compound, space group, case, method, remark, result, observed
As2Rb3, "C2/c, no. 15", "barium on the rubidium site (BaRb) (10-fold site), sublattice concentration 1/18", r²SCAN+SOC, -, density of states N(E) averaged over approximately EF ± 0.4 eV 0.779 states/eV per atom, -
FeSb3Se3TeY8, "C2/m, no. 12", -, SG4, -, density of states N(E) averaged over approximately EF ± 0.4 eV 0.544 states/eV per atom, -
Ca6PtRh, "Amm2, no. 38", "neutral native calcium interstitial (Ca_i), supercell of 24 atoms", r²SCAN, -, density of states N(E) averaged over approximately EF ± 0.4 eV 0.607 states/eV per atom, -
AuC2Ti4Zn, "P-6m2, no. 187", "tin on the zinc site (SnZn), sublattice concentration 1/4", HSE12s, -, density of states N(E) averaged over approximately EF ± 0.4 eV 0.450 states/eV per atom, -
Mg2Pd3Sn, "C2/m, no. 12", -, r²SCAN, -, atomic volume 16.4 Å^3/atom, -
CaGe3Mg4, "P4/mmm, no. 123", -, PBEsol, -, density of states N(E) averaged over approximately EF ± 0.4 eV 0.223 states/eV per atom, -
Al2Os(1 1 0) slab, "I4/mmm, no. 139", 8.9-Å-thick slab, r²SCAN, -, vacuum work function 4.60 eV, -
CoCuIn2, P4/mmm, -, r²SCAN, -, lattice constant a 3.205 Å; cell parameter along the c axis 6.170 Å, -
CrV3W(1 1 0) slab, "C2/m, no. 12", 8.7-Å-thick slab, r²SCAN, -, vacuum work function 3.84 eV, -
GaLa2Se4Y3, "Cm, no. 8", -, r²SCAN, -, computed band-gap energy 0.00 eV, -
O3PTl, "P21/c, no. 14", -, RS-DDH+SOC, -, computed largest spacing between adjacent energy levels near the Fermi level 6.109 eV; computed energy separation between the highest filled and lowest empty states 6.109 eV, -
VSiO3, -, "(001) film, about 10 Å thick (on the ordered crystal's own axes), with S for the outermost O", r²SCAN, -, IP 4.07 eV, -
Br4K2Sn(1 0 0) slab, "C2/m, no. 12", 12.4-Å-thick slab, HSEsol, -, IP 6.85 eV, -
HfTa2TiO8, Cm, "neutral O vacancy (site 7 of 8), 36-atom cell", SG4, "doubtful: the average over energy may be far from the value at the Fermi level itself, and can even change the other way", density of states N(E) averaged over approximately EF ± 0.4 eV 0.307 states/eV per atom, -
cubic perovskite CdCsF3, "Pm-3m, no. 221", "mercury on the cadmium site (HgCd), sublattice concentration 1/7", r²SCAN, doubtful, ΔE_sub 2.66 eV, -
O5PV, "P4/nmm, no. 129", "two-dimensional crystal, 1L", HSE06+D3, -, computed lowest direct band-gap energy E_dir 3.613 eV; orientationally averaged effective hole mass (harmonic average) 1.646 m_e, -
H5MnRb3, "I4/mcm, no. 140", -, DD-RSH-CAM, not the ground state, computed largest spacing between adjacent energy levels near the Fermi level 5.252 eV; computed energy separation between the highest filled and lowest empty states 5.252 eV; largest on-site spin moment 4.605 Bohr magnetons, -
Ni2PTe2, P63/mmc, "sheet, 1 layer", r²SCAN+D3(BJ), doubtful, vacuum work function 4.40 eV, -
Ni9W4(10-11) slab, "R-3m, no. 166", 7.9-Å-thick slab, MEAM (force field), -, γ_surf 2.16 J m-2, -
Nb2AgF12, P-1, "sheet, 1 layer", HSE06+D3(BJ), -, computed band-gap energy 0.00 eV, -
MoN2Zn(11-20) slab, "P63mc, no. 186", 5.8-Å-thick slab, HSEsol, -, computed lowest direct band-gap energy E_dir 0.496 eV, -
Co3CuNb2(0 1 0) slab, "Ama2, no. 40", 4.1-Å-thick slab, PBEsol, -, vacuum work function 4.17 eV, -
CoGeSc, -, "(10-10) thin film, about 11 Å thick, orientation given in the ordered crystal's axes, with hafnium in place of the outermost scandium", PBEsol+DMFT, -, largest paramagnetic-state d-shell local moment at long times 0.328 Bohr magnetons; largest unscreened (instantaneous) d-shell local moment 1.475 Bohr magnetons; m*/m_band 1.337, -
TiW2(1 1 0) slab, "I4/mmm, no. 139", 11.1-Å-thick slab, HSE12s, -, vacuum work function 4.88 eV, -
tetragonal BaTiO3, P4mm, "Hf substituting for Ti, 25% Hf", HLE16, -, computed largest spacing between adjacent energy levels near the Fermi level 2.064 eV; computed energy separation between the highest filled and lowest empty states 2.064 eV, "undoped BaTiO3 (tetragonal, P4mm): band gap 3.2 eV (approximate)"
Mg4PbSe5, "Imm2, no. 44", -, DD-PBE0, -, computed largest spacing between adjacent energy levels near the Fermi level 2.594 eV; computed energy separation between the highest filled and lowest empty states 2.594 eV, -
TiSnS3Se, Imm2, "Te substituting for Se, 1 in 6", PET-MAD-S 1.6 (machine-learned potential), -, ΔE_sub 0.55 eV, -
CoN3Ra(0 1 0) slab, "C2/m, no. 12", 8.9-Å-thick slab, PBEsol, -, γ_surf 0.43 J m-2, -
As2Ga3P, "C2221, no. 20", -, HISS+SOC, -, computed band-gap energy 2.05 eV, -
GaLaPd4, "Cmmm, no. 65", -, r²SCAN+D3(BJ)-ATM, -, ΔHf -0.84 eV/atom, -
Ba2AuTe2F2, P-4m2, "Sb substituting for Te, 1 in 8", optB88-vdW, doubtful: it includes the strain energy of another functional's geometry, ΔE_sub 0.99 eV, -
Pb4Sn3S5Se2, Cm, "In substituting for Sn (site 1 of 3), 1 in 9", HSE06, -, computed largest spacing between adjacent energy levels near the Fermi level 0.353 eV; computed energy separation between the highest filled and lowest empty states 0.000 eV, -